DFT results

DFT-r2SCAN predicts that a neutral Se vacancy in Ba4As2Se (space group Pnma) (Se-rich) has a formation energy E_f of 4.90 eV. r²SCANh gives neutral V_Ti in Ti2Si2O7 (space group C2/m, no. 12) (Ti-rich) a formation energy E_f of 3.98 eV. DFT-r2SCAN gives neutral V_Zr in Zr6RuSb2 (space group P-62m, no. 189) (Zr-rich) a formation energy E_f of 2.56 eV. r²SCAN+rVV10 gives neutral V_Cd in BaCd4Al12S21 (space group Fmm2, no. 42) (Cd-rich) a formation energy E_f of -0.19 eV. DFT-r2SCAN gives neutral V_In in Th16Au15In16 (space group I-43m, no. 217) (In-rich) a formation energy E_f of 2.45 eV. DFT-r2SCAN predicts that a neutral In vacancy in Ca3IrIn5 (space group P-62m) (In-rich) has a formation energy E_f of 1.11 eV. DFT-r2SCAN gives neutral V_O in CsBa6Zr7O21 (space group R-3, no. 148) (O-rich) a formation energy E_f of 0.25 eV. r²SCAN+U gives a neutral O vacancy in Mg2Ni2Ta2O9 (space group Pbcn) (O-rich) a formation energy E_f of 6.17 eV. DFT-r2SCAN gives a neutral S vacancy in Sr2Cu2ThS5 (space group C2/m) (S-rich) a formation energy E_f of 3.62 eV. DFT-r2SCAN predicts that neutral Vac_Fe in Fe2VAl (space group R3m, no. 160) (Fe-rich) has a formation energy E_f of 1.45 eV. r²SCAN+rVV10 predicts that neutral Vac_Mo in V2Mo3O12 (space group P2_1/c, no. 14) (Mo-rich) has a formation energy E_f of 4.54 eV. DFT-HSE06 predicts that neutral V_O in InAsO4 (space group P3_121, no. 152) (O-rich) has a formation energy E_f of 2.43 eV. r²SCAN+rVV10 predicts that neutral V_N in CaBiN (space group Cmcm, no. 63) (N-rich) has a formation energy E_f of 0.38 eV. r²SCAN+rVV10 gives neutral V_In in chalcopyrite InGaAs2 (In-rich) a formation energy E_f of 3.64 eV. r²SCAN+U predicts that a neutral O vacancy in LiCrGeO4 (space group P4122) (O-rich) has a formation energy E_f of 4.33 eV. DFT-r2SCAN predicts that neutral V_Ni in HfNiPd2 (space group P6_3/mmc, no. 194) (Ni-rich) has a formation energy E_f of 1.66 eV. r²SCAN+rVV10 predicts that neutral V_Cd in Cd4SeS3 (space group Pmn2_1, no. 31) (Cd-rich) has a formation energy E_f of 4.11 eV. DFT-r2SCAN gives a neutral O vacancy in K3ScV2O8 (space group P-3m1) (O-rich) a formation energy E_f of 5.00 eV. DFT-r2SCAN predicts that neutral V_O in CuScO3 (space group Pnma, no. 62) (O-rich) has a formation energy E_f of 1.50 eV. r²SCAN+rVV10 gives a neutral S vacancy in Ca4Mg2Sb2S3 (space group P-3m1) (S-rich) a formation energy E_f of 5.32 eV. r²SCAN+rVV10 gives neutral V_Ti in Ti6PdZn (space group Pm-3, no. 200) (Ti-rich) a formation energy E_f of 2.25 eV. DFT-r2SCAN gives neutral V_O in NbO(AsO4) (space group Pna2_1, no. 33) (O-rich) a formation energy E_f of 2.01 eV. DFT-r2SCAN predicts that neutral V_Hf in HfTa2Nb2W12Os2 (space group C2/m, no. 12) (Hf-rich) has a formation energy E_f of 2.79 eV. r²SCAN+U gives neutral Vac_O in NaLi2VO4 (space group I-42m, no. 121) (O-rich) a formation energy E_f of 5.55 eV.